InGaSb2 (R-3m) was studied in PBEsol+D3, where its theoretical band gap equals 0.00 eV. As measured, Ga0.5In0.5Sb (alloy, F-43m) has a band gap of 0.43 eV. Ge2Si3C2 (R3m, #160) (external pressure of 4.5 GPa) was studied in GFN1-xTB (tight binding), where its density of states within about 0.4 eV of the Fermi level equals 0.145 states/eV per atom.